Computed values

SCAN gives a (110) slab of CsI [Fm$\bar{3}$m] (film thickness 5.4 Å) an electron affinity of 1.1 eV. In the lab, CsI (Pm-3m) shows an electron affinity of 0.1 eV.

HSE06@PBE gives a (100) slab of ZnSnO$_{3}$ [C2/m] (film thickness 12.6 Å) an electron affinity of 5.3 eV.

DFT-HSE06 predicts that a two-dimensional structure of 3R-MoSSe (1-layer) (remark: doubtful) has an electron affinity of 3.4 eV.

DFT-PBEsol gives the (0001) surface of α-Ga2O3 [R-3c] (6.7 Å film) an electron affinity of 4.1 eV. As measured, Ga2O3 (β) has an electron affinity of 4 eV (bulk).